HfZr2Pt2Se10 (C2/m, monoclinic) by r2SCAN+D3(BJ) => atomic volume 24 Å3/atom
CoIn6 (P4/mmm, tetragonal) by DFT (PBEsol) => atomic volume 23 Å3/atom